When a neutral missing Rh atom (11-fold site) in As$_{3}$Rh$_{6}$SbSr [P$\bar{6}$m2] (calculated in a cell of 33 atoms) is calculated with DFT (PBEsol), the density of states within about 0.4 eV of the Fermi level is 0.488 states/eV per atom. We ran WC on WMoGeSi3 [P4mm] (under +0.75% of biaxial strain in the (001) plane) and found that its density of states within about 0.4 eV of the Fermi level is 0.153 states/eV per atom. When NiRh$_{2}$Zn$_{3}$ [P$\bar{3}$m1] is calculated with MACE-MPA-0 (machine-learned potential), the shear modulus (Hill average) is 56.92 GPa, the Young's modulus (Hill average) is 152.4 GPa, the elastic constant C11 is 263.5 GPa, the elastic constant C12 is 116.4 GPa, the elastic constant C13 is 92.97 GPa and the elastic constant C33 is 287.9 GPa. We ran DFT (PBEsol) on a neutral missing I atom (site 2 of 2) in CuFeI$_{4}$ [C2] (calculated in a cell of 36 atoms) (remark: doubtful) and found that its net spin moment of the cell is 0.394 μB and its largest spin moment on one atom is 3.428 μB. We ran PET-OMat-S (machine-learned potential) on Ir substituting for Ru in Na4RuH6 [R-3c] (1 in 4) and found that its substitution energy is -0.51 eV. When a Ni-on-Zn substitution in ilmenite-type zinc metatitanate (doped with 12.5% nickel) is calculated with DFT (r2SCAN), the net spin moment of the cell is 2 μB and the largest spin moment on one atom is 1.667 μB. When AgAuCuGa2 [Fmm2] is calculated with BEEF-vdW, the density of states within about 0.4 eV of the Fermi level is 0.296 states/eV per atom. We ran hybrid DFT (HSE06) on LaNiAs2 [P4/nmm] and found that its density of states within about 0.2 eV of the Fermi level is 0.523 states/eV per atom. We ran SCAN+rVV10 on the KSbSr(10$\bar{1}$0) surface [P6$_{3}$/mmc] (20.0-Å-thick slab) (remark: doubtful: it includes the strain energy of another functional's geometry) and found that its surface energy is 0.99 J/m². We ran PBEsol+D3(BJ) on AgCu2Al [Pmmn] and found that its density of states within about 0.2 eV of the Fermi level is 0.328 states/eV per atom. We ran hybrid DFT (HSE06) on the Ca$_{2}$Pd$_{6}$Si(0001) surface [R$\bar{3}$m] (15.1-Å-thick slab) and found that its density of states within about 0.2 eV of the Fermi level is 0.290 states/eV per atom. We ran HISS on the AsScY(101) surface [P4/nmm] (10.8-Å-thick slab) (remark: doubtful: it includes the strain energy of another functional's geometry) and found that its surface energy is 1.65 J/m². When a (10-11) film of SiO$_{2}$ (silicon(IV) oxide) (thickness of about 14 Å, with substitution of the outermost O by S) is calculated with N12, the electron affinity is 5.02 eV. We ran r2SCAN+D3(BJ)-ATM on the Te$_{3}$TiZr(010) surface [P2$_{1}$/m] (9.5-Å-thick slab) and found that its surface energy is 0.79 J/m². When Ni2AsPO8 [Imm2] is calculated with TPSS (remark: doubtful: it includes the strain energy of another functional's geometry), the energy of formation is -1.15 eV per atom. When a Pt-on-Be substitution in zinc-blende beryllium telluride (1-in-16 replacement) is calculated with DFT (r2SCAN), the substitution energy is 2.13 eV. When the neutral H interstitial in CoPd$_{7}$ [Fm$\bar{3}$m] (calculated in a cell of 32 atoms) is calculated with DFT (r2SCAN), the largest spin moment on one atom is 2.397 μB. We ran hybrid DFT (HSE06) on a (001) film of As$_{2}$Zr$_{3}$ (thickness of about 10 Å, with substitution of the outermost Zr by Ti) and found that its net moment is 0.18 μB per atom. When the (110) surface of TaCo [Cmcm] (8.5 Å film) is calculated with hybrid DFT (HSE06), the work function is 4.11 eV. We ran GW (G₀W₀@HSE06) on a Ta-on-Nb substitution in Ba$_{4}$Nb$_{2}$O$_{9}$ [P6$_{3}$/m] (1-in-4 replacement) and found that its computed widest gap near the Fermi level is 5.899 eV and its computed gap between filled and empty levels is 5.899 eV. We ran DFT (r2SCAN) on Ca substituting for Sc (site 2 of 2) in YSc4In3N8 [P2/m] (1 in 12) and found that its lattice constant a is 7.953 Å, its lattice constant b is 3.280 Å, its lattice constant c is 8.070 Å, its mean distance from the doped site to its 6 nearest neighbours is 2.399 Å and its change in volume per atom is 1.050 %. We ran DFT (LDA) on TiNH [P4/nmm] and found that its computed band gap is 0.00 eV. We ran PET-OMat-S (machine-learned potential) on Ni4Bi2Sb2AsP3 [P1] and found that its volume is 17.9 Å³ per atom. We ran DFT (r2SCAN) on the AlCuNb(110) surface [I4mm] (16.2-Å-thick slab) and found that its work function is 4.20 eV.